Formula  Space group  System  Theory  Result
La$_{3}$Ir$_{2}$PdSn$_{3}$  #189  193Ir Mössbauer spectrum  DFT-r2SCAN  quadrupole splitting (Ir) 6.48 mm/s; field gradient Vzz (Ir) 42.0 ×10²¹ V/m²; field gradient's asymmetry (Ir) 0.00
SrIrSi$_{2}$  #63  193Ir Mössbauer spectrum  DFT-r2SCAN  quadrupole splitting (Ir) 2.16 mm/s; field gradient Vzz (Ir) 12.7 ×10²¹ V/m²; field gradient's asymmetry (Ir) 0.81
Sr$_{8}$Pt$_{2}$Au  #12  197Au Mössbauer spectrum  DFT-r2SCAN  quadrupole splitting (Au) -0.96 mm/s; field gradient Vzz (Au) -8.62 ×10²¹ V/m²; field gradient's asymmetry (Au) 0.55
Co$_{2}$AuTa$_{4}$Se$_{12}$  #12  197Au Mössbauer spectrum  r2SCAN+rVV10  quadrupole splitting (Au) 1.60 mm/s; field gradient Vzz (Au) 15.0 ×10²¹ V/m²; field gradient's asymmetry (Au) 0.11
TiTaRhAu  #99  197Au Mössbauer spectrum  DFT-r2SCAN  quadrupole splitting (Au) -2.47 mm/s; field gradient Vzz (Au) -23.3 ×10²¹ V/m²; field gradient's asymmetry (Au) 0.00
BiIrF$_{8}$  #11  193Ir Mössbauer spectrum  r2SCAN+rVV10  quadrupole splitting (Ir) 5.19 mm/s; field gradient Vzz (Ir) 33.7 ×10²¹ V/m²; field gradient's asymmetry (Ir) 0.03
Sr$_{2}$AuIn$_{7}$  #115  197Au Mössbauer spectrum  DFT-r2SCAN  quadrupole splitting (Au) -1.33 mm/s; field gradient Vzz (Au) -12.5 ×10²¹ V/m²; field gradient's asymmetry (Au) 0.00
Pt5Cu2Au  Pbam  197Au Mössbauer spectrum  DFT-r2SCAN  quadrupole splitting (Au) -0.87 mm/s; field gradient Vzz (Au) -8.23 ×10²¹ V/m²; field gradient's asymmetry (Au) 0.00